Computed values

non-crystalline InGaZnO₄ formed by cooling at 3 kelvin per picosecond, In atom (bonded to 4 O; to 5 O without the defect; 3.42 Å from the defect) at an O vacancy holding two H (charge 0; as two H on metals; the missing O was bonded to 1 In, 1 Ga and 2 Zn; nearest metals Ga at 1.9 Å, Zn at 2.2 Å, In at 2.4 Å, Zn at 2.5 Å and Ga at 3.5 Å)
functional: r²SCAN
remark: such values missed their lab check, which had only other elements; a learned potential made the glass
¹¹⁵In quadrupolar coupling constant C_Q: 181 MHz
EFG tensor asymmetry: 0.33

SiO₂ (amorphous, ordinary density, from bond switching), one Kr atom, at one cell's lowest site, centred 3.21 Å from the nearest atom of the undisturbed glass, closest contact Kr to O 3.26 Å
functional: rev-vdW-DF2 on r2SCAN+rVV10 geometries
remark: not checked against measurements; the glass is a bond-switching model
solution energy E_sol (gas-phase reference, negative = bound): -0.24 eV